According to r2SCAN meta-GGA, Ni at the Σ13 (510)[001] STGB in fcc Cu (substituting on the most open Cu site, one solute atom per 0.98 nm²) (remark: this method missed its lab check) has a solute binding energy relative to a substitutional site in bulk Cu, negative if bound of 0.27 eV.